First-principles data

[r2SCAN] Co₂PdSn₄ (R3̄m, #166), under biaxial strain of +2.25% in the (0001) plane, other dimensions fixed: avg. NN distance r_NN = 2.646 angstrom, shortest Pd nearest-neighbour distance = 2.690 angstrom, largest Pd–ligand distance in the first coordination shell = 2.809 angstrom
[r2SCAN] CuAl₄Si (R3̄m, #166), constrained to the PtAl₄Si lattice: avg. NN distance r_NN = 2.503 angstrom, mean distance between the copper site and the 8 closest atoms = 2.515 angstrom
[r2SCAN+rVV10] hexagonal boron nitride, shear strain of +2.4% between the [112̄0] and [0001] directions: avg. NN distance r_NN = 1.444 angstrom, shortest B nearest-neighbour distance = 1.444 angstrom, largest B–ligand distance in the first coordination shell = 1.444 angstrom
[PBEsol] barium monosilicide (Imma, #74), constrained to the BaAl lattice: avg. NN distance r_NN = 3.016 angstrom, mean distance between the silicon site and the 2 closest atoms = 2.467 angstrom
[r2SCAN] BaRhCoP₂ (I4̄m2, #119), constrained to the BaRhCoAs₂ lattice: avg. NN distance r_NN = 2.537 angstrom, mean distance between the phosphorus site and the 4 closest atoms = 2.299 angstrom
[PBEsol] ordered GaTe₀.₅Se₀.₅ (R3̄m, #166), shear strain of +3% between the [112̄0] and [11̄00] directions: avg. NN distance r_NN = 2.755 angstrom, shortest Ga nearest-neighbour distance = 2.723 angstrom, largest Ga–ligand distance in the first coordination shell = 2.888 angstrom
[r2SCAN] Mg₂In₂O₅ (R3m, #160), ε = +3% along [0001], all other strain components zero: avg. NN distance r_NN = 2.040 angstrom, shortest Mg nearest-neighbour distance = 1.995 angstrom, largest Mg–ligand distance in the first coordination shell = 2.071 angstrom
[r2SCAN] NiCu₂Sn₂ (P6̄m2, #187), shear strain of +3.6% between the [11̄00] and [0001] directions: avg. NN distance r_NN = 2.507 angstrom, shortest Cu nearest-neighbour distance = 2.519 angstrom, largest Cu–ligand distance in the first coordination shell = 2.829 angstrom
[r2SCAN] MgAuAgIn (F4̄3m, #216), constrained to the MgIrAgIn lattice: avg. NN distance r_NN = 2.807 angstrom, mean distance between the gold site and the 8 closest atoms = 2.807 angstrom
[r2SCAN] zincblende Si₀.₅Ge₀.₅ (F4̄3m, #216), shear strain of +1.2% between the [001] and [110] directions: avg. NN distance r_NN = 2.394 angstrom, shortest Si nearest-neighbour distance = 2.394 angstrom, largest Si–ligand distance in the first coordination shell = 2.407 angstrom
[r2SCAN] Ag₂Na₃H₅ (C2/m, #12), constrained to the K₂Na₃H₅ lattice: avg. NN distance r_NN = 2.059 angstrom, mean distance between the silver site and the 7 closest atoms = 2.537 angstrom
[HSE06] Cs₂TiSe₃ (Cmcm, #63), under biaxial strain of +2% in the (010) plane, other dimensions fixed: avg. NN distance r_NN = 2.849 angstrom, shortest Se nearest-neighbour distance = 2.343 angstrom, largest Se–ligand distance in the first coordination shell = 2.545 angstrom